{"formula": "beta-Ga2O3", "sg": "C2/m", "case": "P substituting for O (site 1 of 3), 1 in 18", "xc": "PBE+D3(BJ)", "remark": "doubtful: it includes the strain energy of another functional's geometry", "substitution energy E_sub [eV]": 5.80}
{"formula": "α-iron", "case": "Nb_{Fe} defect, on 1 of 32 sublattice sites", "xc": "SevenNet-l3i5 (machine-learned potential)", "substitution energy E_sub [eV]": 0.61}
{"formula": "GaAlO3", "sg": "Cm", "case": "Ti substituting for Ga (4-fold site), 1 in 6", "xc": "SevenNet-l3i5 (machine-learned potential)", "substitution energy E_sub [eV]": -1.63}
{"formula": "Ba2ZnSb2", "sg": "C2/c, no. 15", "case": "Cd_{Zn} defect, on 1 of 6 sublattice sites", "xc": "PBEsol", "substitution energy E_sub [eV]": 0.12}
{"formula": "MoSi3C4", "sg": "P3m1, no. 156", "case": "N_{C} defect (site 4 of 4), on 1 of 16 sublattice sites", "xc": "MACE-MPA-0 (machine-learned potential)", "substitution energy E_sub [eV]": -1.45}
{"formula": "InSbSTe2", "sg": "R3m, no. 160", "case": "Se_{Te} defect (next to 3 Sb), on 1 of 14 sublattice sites", "xc": "rVV10", "substitution energy E_sub [eV]": -0.18}
{"formula": "Sc5AlN6", "sg": "C2/m", "case": "Mn substituting for Sc (site 1 of 3), 1 in 15", "xc": "vdW-DF", "remark": "doubtful: it includes the strain energy of another functional's geometry", "substitution energy E_sub [eV]": 3.84}
{"formula": "Sc3InN4", "sg": "P4/mmm", "case": "O substituting for N (next to 1 In and 5 Sc), 1 in 16", "xc": "optB86b-vdW", "remark": "doubtful: it includes the strain energy of another functional's geometry", "substitution energy E_sub [eV]": -2.83}
{"formula": "ordered In0.2Ga0.8N", "sg": "I-4, no. 82", "case": "C_{N} defect (next to 4 Ga), on 1 of 15 sublattice sites", "xc": "SevenNet-l3i5+D3(BJ) (machine-learned potential)", "substitution energy E_sub [eV]": 2.71}
{"formula": "tellurium", "sg": "C2, no. 5", "case": "As_{Te} defect (site 2 of 2), +1.5% biaxial strain in the (11-20) plane, 1/24 doping", "xc": "SevenNet-0+D3(BJ) (machine-learned potential)", "substitution energy E_sub [eV]": 0.20}
{"formula": "Hf2TiN3", "sg": "P2/m, no. 10", "case": "C_{N} defect (site 4 of 4), on 1 of 12 sublattice sites", "xc": "PBE", "substitution energy E_sub [eV]": 1.22}
{"formula": "Ba3SrNb2O9", "sg": "P-3m1, no. 164", "case": "Mo_{Nb} defect, on 1 of 4 sublattice sites", "xc": "PBE", "substitution energy E_sub [eV]": 3.04}
{"formula": "CGeSi6", "sg": "P3m1", "case": "In substituting for Ge, 1 in 4", "xc": "PBE", "substitution energy E_sub [eV]": 1.25}
{"formula": "α-cristobalite germanium oxide", "case": "B_{Ge} defect, on 1 of 8 sublattice sites", "xc": "PBEsol+D3(BJ)", "substitution energy E_sub [eV]": -0.19}
{"formula": "Zr4Pd2O", "sg": "Fd-3m", "case": "N substituting for O, 1 in 4", "xc": "RPBE", "remark": "doubtful: it includes the strain energy of another functional's geometry", "substitution energy E_sub [eV]": 1.19}
{"formula": "KAgGeF6", "sg": "F-43m, no. 216", "case": "Sb_{Ge} defect, on 1 of 4 sublattice sites", "xc": "PBEsol", "remark": "doubtful: it includes the strain energy of another functional's geometry", "substitution energy E_sub [eV]": 1.51}